First-principles data

| Crystal | Case | Theory | Remark | Arrhenius parameter E_a of molecular desorption at 250 °C [eV] | Base-10 logarithm of the rate constant for desorption of the intact molecule in s⁻¹ at 150 °C | Base-10 logarithm of the rate constant for desorption of the intact molecule in s⁻¹ at 250 °C | Base-10 logarithm of the rate constant for desorption of the intact molecule in s⁻¹ at 350 °C |
|---|---|---|---|---|---|---|---|
| amorphous SiO2 surface bearing 4.1 OH groups per nm² | bis(ethylcyclopentadienyl)ruthenium adsorbed on a full inhibitor layer of CF3COOH (bound by CF3COOH + OH* → C2O2F3* + H2O; 3.4 per nm²), less one molecule per cell,, 1.45 nm² cell | transition-state theory on ωB97M-V//r²SCAN+rVV10 | not checked against measurements; one patch of a glass that a learned potential made; the slab has a lower form; with estimated vibrations | 0.82 | 8.4 | 10.3 | 11.6 |